{"formula": "KInO2(10-17) surface", "sg": "R-3m", "xc": "r²SCAN+rVV10", "surface energy σ [J/m^2]": 0.88}
{"formula": "Fe5Ir7", "sg": "Cmmm", "xc": "r²SCAN", "heat of formation [eV/atom]": -0.06}
{"formula": "Ga3TiN4", "sg": "Pm-3m", "xc": "r²SCAN", "remark": "the magnetic order is undecided", "largest atom-resolved magnetic moment [μB]": 0.53, "spontaneous magnetization [T]": 0.11, "magnitude of the spin polarization at the Fermi level [%]": 64, "energy gain of the FM state over the most stable alternative spin configuration [meV per magnetic atom]": 0.0}
{"formula": "Fe9Ti7O24", "sg": "P1", "xc": "r²SCAN+U", "bulk elastic modulus [GPa]": 189}
{"formula": "Fe2WO6", "sg": "P42/mnm", "xc": "r²SCAN+U", "modulus of rigidity [GPa]": 101.3, "Young's modulus E [GPa]": 262}
{"formula": "double perovskite NiMnIn2O6(111) surface", "xc": "r²SCAN+U", "surface energy σ [J/m^2]": 1.33}
{"formula": "Sr2NiCu", "sg": "P6_3/mmc", "xc": "r²SCAN+rVV10", "mass density [g/cc]": 4.20, "energy above the convex hull of competing phases [meV per atom]": 24, "cohesive energy [eV/atom]": 3.24, "D(EF) [per eV per atom]": 0.80}
{"formula": "Co8Pt3(31-2) surface", "sg": "C2/m", "xc": "r²SCAN", "WF [eV]": 5.02}
{"formula": "Mg16Al13", "sg": "I-43m", "xc": "r²SCAN", "heat of formation [eV/atom]": 0.00}
{"formula": "ZrNb2O6", "sg": "P4_2/mnm", "case": "nonmagnetic calculation", "xc": "r²SCAN", "theoretical min. direct gap [eV]": 0.28}
{"formula": "Bi2FeGaO6", "sg": "R3", "xc": "r²SCAN", "mass density [g/cc]": 8.58, "cohesive energy [eV/atom]": 4.46}
{"formula": "Bi3SbS6", "sg": "P2_1/m", "case": "light: 450, lifetime: 1, gap: HSE06, bands: semilocal", "xc": "HSE06, with r²SCAN's spin-orbit correction", "theoretical bandgap of the PV cell absorber [eV]": 1.63}
{"formula": "Lu3Ni6Si2", "sg": "Im-3m", "xc": "r²SCAN", "magnetic moment per atom [Bohr magnetons per atom]": 0.00}
{"formula": "Ag2CdSiTeS3", "sg": "Cm", "xc": "G0W0@r²SCAN", "lowest direct r2SCAN+G0W0 bandgap [eV]": 1.89, "smallest vertical gap minus band gap by single-shot GW on r2SCAN orbitals [eV]": 0.18}
{"formula": "FeCd", "sg": "P6/mmm", "xc": "r²SCAN", "theoretical electronic band gap [eV]": 0.00}
{"formula": "KGa3", "sg": "I-4m2", "xc": "HSE", "theoretical min. direct gap [eV]": 0.68}